Computed values

## ordered GaAlSTe0.5Se1.5 [P1, No. 1]
r²SCAN results
volumetric mass density: 4.045 g/cm^3
mean NN distance: 2.315 Å
lattice parameter a: 6.659 Å
b: 6.796 Å
lattice constant c: 6.807 Å
mean nearest-neighbour (NN) distance of selenium for a coordination number of 3: 2.455 Å

## cotunnite strontium fluoride
r²SCAN results
volumetric mass density: 4.725 g/cm^3
mean NN distance: 2.467 Å
lattice parameter a: 6.285 Å
b: 3.780 Å
lattice constant c: 7.432 Å
Sr-site bond length averaged over the 7 nearest neighbours: 2.504 Å
experiment: SrF2 (Fm-3m): density = 4.24 g/cm³ (293 K)

## Ta5WCN5 [P3m1, No. 156]
r²SCAN results
volumetric mass density: 15.03 g/cm^3
mean NN distance: 2.198 Å
lattice parameter a: 2.944 Å
lattice constant c: 17.23 Å
W-site bond length averaged over the 6 nearest neighbours: 2.189 Å

## RbTlO2 [R-3m, No. 166]
GGA-PBEsol results
volumetric mass density: 8.023 g/cm^3
mean NN distance: 2.456 Å
lattice parameter a: 3.484 Å
lattice constant c: 19.01 Å
Tl-site bond length averaged over the 6 nearest neighbours: 2.332 Å
experiment: a = 3.46, c = 19.1 Å (α-NaFeO2 type)

## ordered BeHg0.5Zn0.5S2 [P3m1, No. 156]
HSE results
volumetric mass density: 4.678 g/cm^3
mean NN distance: 2.203 Å
lattice parameter a: 3.678 Å
lattice constant c: 12.49 Å
S-site bond length averaged over the 4 nearest neighbours: 2.295 Å

## Nb3C2P [P6_3/mmc, No. 194]
r²SCAN results
volumetric mass density: 7.241 g/cm^3
mean NN distance: 2.287 Å
lattice parameter a: 3.225 Å
lattice constant c: 17.00 Å
avg. 1NN shell distance (Nb site): 2.244 Å

## Ag2CdGeS3Se [Cm, No. 8]
HSE results
volumetric mass density: 4.972 g/cm^3
mean NN distance: 2.373 Å
lattice parameter a: 8.098 Å
b: 7.987 Å
lattice constant c: 7.170 Å
interaxial angle β in the conventional cell: 124.0 °

## BaCaW2O8 [I-4]
r²SCAN results
volumetric mass density: 6.208 g/cm^3
mean NN distance: 1.930 Å
lattice parameter a: 5.479 Å
lattice constant c: 11.99 Å
mean nearest-neighbour (NN) distance of barium for a coordination number of 8: 2.687 Å
mean nearest-neighbour (NN) distance of calcium for a coordination number of 8: 2.555 Å

## ordered Ge0.5Sn0.5S0.75Se0.25 [Cm, No. 8]
GGA-PBEsol results
volumetric mass density: 5.228 g/cm^3
mean NN distance: 2.676 Å
lattice parameter a: 13.39 Å
b: 3.942 Å
lattice constant c: 6.810 Å
interaxial angle β in the conventional cell: 99.57 °

## ordered MgSn0.5Ge0.5Se3 [R3, No. 146]
r²SCAN results
volumetric mass density: 5.028 g/cm^3
mean NN distance: 2.605 Å
lattice parameter a: 6.700 Å
lattice constant c: 18.19 Å
Se-site bond length averaged over the 4 nearest neighbours: 2.686 Å

## ZrSiC2 [R3m]
r²SCAN results
volumetric mass density: 4.455 g/cm^3
mean NN distance: 1.974 Å
lattice parameter a: 3.309 Å
Zr-site bond length averaged over the 4 nearest neighbours: 2.153 Å

## AuGaSe2 [P1]
rVV10 results
volumetric mass density: 6.930 g/cm^3
mean NN distance: 2.450 Å
lattice parameter a: 4.190 Å
b: 4.611 Å
lattice constant c: 5.295 Å
Se-site bond length averaged over the 4 nearest neighbours: 2.760 Å